Calculated properties

[r2SCAN on r2SCAN+rVV10 geometries] Rh(111) (clean surface), surface Rh atom (bonded to 9 Rh, and to O of the adsorbate; 0.1 Å above the adsorbate-free surface's top heavy atom; one of 2 alike) beside intact adsorbed acetone, coverage 1.01 per nm²: Bader charge of Rh (ground state) = 0.14 e, Bader charge of Rh (with the core hole, counting its charge) = 0.01 e